Calculated properties

AlSb (aluminum antimonide) (#216), Br-for-Sb substitution (BrSb), 1 out of 16 by DFT-r2SCAN → net spin moment of the cell 0.000 μB, largest spin moment on one atom 0.000 μB
B2 rhodium aluminide (#221), Co-for-Rh substitution (CoRh), 1 out of 16 by DFT-r2SCAN → lattice constant a 2.970 Å, mean distance from the doped site to its 8 nearest neighbours 2.535 Å, change in volume per atom -0.800 %
(010) V9W surface (#11), 4.2 Å slab by r2SCAN+SOC → work function 4.72 eV
Al (aluminum) (#139), (110) surface, 16.0 Å slab by EAM (force field) (remark: doubtful) → surface energy 0.95 J/m2; vs experimental value: Al (Fm-3m): mean surface energy 1.14 J/m² (at 23-32% of melting temperature, possibly oxidized surface, void annealing)
Sn2HfF8, Ga-for-Sn substitution (GaSn) in a sheet, 1 out of 8 by DFT-HSE06 (remark: doubtful) → ionization energy 5.71 eV
ordered As2Te0.5S2.5 (#8) by vdW-DF-C09 → mean electron mass 0.28 m_e
Pt2Cu3Al4 (P2/m), neutral Pt vacancy (site 2 of 2), 36-atom cell by DFT-PBEsol → density of states within about 0.4 eV of the Fermi level 0.360 states/eV per atom
Ba6ScAl3O12 (Amm2) by SevenNet-0 (machine-learned potential) → highest zone-centre vibration of the computed cell 659.2 cm⁻¹